First-principles data

- Sn4S6TeSe (P3m1): LDA (remark: doubtful: it includes the strain energy of another functional's geometry) mixing energy relative to Sn2S3Se and Sn2S3Te in the P-3m1 structure 2.844 meV/atom
- PbTi2Zr2As (I4mm): r2SCAN (remark: without LO-TO splitting) ω_max(Γ) 312 cm⁻¹
- AuCNS (R3m): HSE06 calculated energy gap 2.19 eV
- In4P3As (Pmm2): HSE06 ΔEf -0.33 eV per atom
- Heusler AlRu2Nb, +1.6% uniaxial strain along [001]: PBEsol (remark: without LO-TO splitting) ω_max(Γ) 307 cm⁻¹
- Au2Ni4MnMgN2 (I4/mmm), -2% biaxial strain in the (100) plane: HSE03 (remark: not the ground state) net magnetization 0.56 μB per atom
- SnMg2GeO6 (R3): rigid-ion Morse (force field) shear modulus (VRH average) 78.98 GPa, E_VRH 204.3 GPa, highest zone-center phonon frequency of the computed cell 805.1 cm⁻¹, ν (Hill average) 0.294, vL (polycrystal) 7.188 km s⁻¹, polycrystalline transverse sound velocity 3.885 km s⁻¹
- GaAl2Ag3S6 (P31m): DD-r²SCANH calculated energy gap 2.71 eV
- La2IrGaSb (P4/mmm): PBEsol lowest zone-centre optic mode frequency (negative when imaginary) 40.65 cm⁻¹
- In2BeSiN4 (I-42m): LDA hole effective mass mh* harmonically averaged over directions 0.421 m₀
- MgSr2SbAs (Cmc2_1): WC (remark: doubtful) average electron effective mass 0.15 m₀
- Ge2SiC (Pmm2), +3% biaxial strain in the (001) plane, other dimensions held: r2SCAN density of states within about 0.2 eV of the Fermi energy 0.207 states/eV per atom, average band velocity magnitude at EF 8.969 10⁵ m/s, polarization-averaged intraband plasma energy 5.423 eV, ρ0λ averaged over transport directions 16.73 10⁻¹⁶ Ω m²
- AgLaSi (I4_1md), on the lattice of LaZnSi: MACE-MPA-0 (machine-learned potential) lowest zone-centre optic mode frequency (negative when imaginary) 78.31 cm⁻¹
- In2AgPS2 (I-4m2): HSE06 (remark: doubtful: it includes the strain energy of another functional's geometry) ΔEf -0.46 eV per atom
- ZnRb2GeSe4 (I-42m): rSCAN ΔEf -0.94 eV per atom
- Au2Cu2In (C2/m): SevenNet-l3i5 (machine-learned potential) lowest zone-centre optic mode frequency (negative when imaginary) 54.02 cm⁻¹